{"compound": "CH3CH2CH2CH2 on Rh(211)", "method": "rev-vdW-DF2", "shortest C-Rh distance (adsorbate C, surface Rh) [angstrom]": 2.11, "shortest H-Rh distance (adsorbate H, surface Rh) [angstrom]": 1.89, "d(C–H) in the adsorbate [angstrom]": 1.17, "r_max(C–C), adsorbate-internal bonds [angstrom]": 1.53}